| formula | case | theory | remark | log10 of the per-bond transition state theory rate in s⁻¹ at 80 °C with 1 M preformed etchant complex |
|---|---|---|---|---|
| the aqueous cleavage of the Zr-N bond of Zr(OH)3-NH2 (a cluster model of the oxidised surface of a nitride of Zr) by HCl | 3 further explicit waters, etchant at 1 mol/L, its parts already together, a path on which the metal first binds the new group | r2SCAN-D4/SMD//B3LYP-D4 | this method missed its lab check; the change with temperature is unreliable; the metal has fewer neighbors than in many solids, so may react far more easily than its film; the metal may hold too few waters; ωB97M-V's barriers on metals are below measured ones | 5.3 |